DFT results

## AlGaP2 [P-4m2]
DFT (PBEsol) results
frequency of the highest optical mode at Γ in the computed cell: 433.8 cm⁻¹
excess enthalpy over a mechanical mixture of F-43m GaP and F-43m AlP: 4.204 meV per atom